Calculated properties

Q: What does B2GP-PLYP-D3(BJ)//ωB97X-D3(BJ) give for the gas-phase DEA channel TaO(NH2) + e⁻ → TaO + NH2⁻ (remark: not checked against measurements)?
A: The thermochemical threshold at 0 K is 3.35 eV.

Task: estimate the PBE0-D3(BJ)//ωB97X-D3(BJ) result for the gas-phase dissociative electron attachment e⁻ + ZrCl2(NMe2) → ZrCl2 + NMe2⁻ (remark: not checked against measurements).
Answer: thermochemical threshold at 0 K 3.62 eV

Q: What does CCSD(T)//ωB97X-D3(BJ) give for the dipolar dissociation (DD) channel e⁻ + Y(SiH3)Cl2 → Cl⁻ + [Y(SiH3)Cl]⁺ + e⁻ (gas phase) (remark: not checked against measurements)?
A: The thermochemical threshold at 0 K is 8.27 eV.

Task: estimate the B2GP-PLYP-D3(BJ)//ωB97X-D3(BJ) result for the gas-phase dissociative ionization e⁻ + MoCl(PMe3) → MoCl⁺ + PMe3 + 2 e⁻ (remark: not checked against measurements).
Answer: thermochemical threshold at 0 K 9.82 eV

Task: estimate the ωB97M-V//ωB97X-D3(BJ) result for the gas-phase dissociative ionization e⁻ + InHEt → InEt + H⁺ + 2 e⁻ (remark: not checked against measurements).
Answer: thermochemical threshold at 0 K 14.92 eV

Q: What does PBE0-D3(BJ)//ωB97X-D3(BJ) give for the gas-phase dissociative electron attachment e⁻ + InHFCl → InFCl + H⁻ (remark: not checked against measurements)?
A: The thermochemical threshold at 0 K is 2.16 eV.

Q: What does CCSD(T)//ωB97X-D3(BJ) give for the gas-phase dissociative electron attachment e⁻ + Te(tBu)2 → Te(tBu) + tBu⁻ (remark: not checked against measurements)?
A: The thermochemical threshold at 0 K is 2.01 eV.

Q: What does B2GP-PLYP-D3(BJ)//ωB97X-D3(BJ) give for the gas-phase dissociative electron attachment e⁻ + AlMe2Ph → AlMe2 + Ph⁻ (remark: not checked against measurements)?
A: The thermochemical threshold at 0 K is 3.00 eV.